DFT-PBEsol gives PdCu4Al4Sn in Cm a shortest distance from Al to its first shell of neighbours of 2.389 Å and a longest distance from Al to its first shell of neighbours of 3.177 Å. DFT-r2SCAN gives AlCuPt in P3m1 a density of states within about 0.2 eV of the Fermi level of 0.424 states/eV per atom and a mean Fermi velocity of 7.301 10⁵ m/s.